1. ZrRuN2 in P-3m1: DFT-LDA DOS near EF (about ±0.2 eV) 0.723 states/eV per atom, ⟨vF⟩ 2.242 10⁵ m/s
2. SbPO5 in Cc: GGA-PBE computed direct gap Eg,dir 1.623 eV
3. ordered AlP0.75As0.25 in Amm2, (001)-plane biaxial strain: -3.6%: GGA-PBE frequency of the lowest Γ-point optical mode (negative values denote imaginary frequencies) 76.75 cm^-1
4. RbAuO2 in Cmcm, (001)-plane biaxial strain: +1.6%: GGA-PBEsol computed direct gap Eg,dir 1.988 eV
5. MgI2 in R-3m, -2.4% biaxial strain in the (0001) plane: SevenNet-l3i5+D3(BJ) (machine-learned potential) strain energy Es 7.400 meV atom⁻¹, mean in-plane stress (negative in compression) -1.528 GPa
6. Ca2ZrTiO6 in P4/mmm: GGA-PBE effective mass of electrons 0.62 m₀
7. NiAgCo2 in P4/mmm: rSCAN (remark: doubtful: it includes the strain energy of another functional's geometry) ΔHf 0.31 eV atom⁻¹
8. Mg2CdCaTe4 in Cm: HSE06@PBE computed band gap 2.49 eV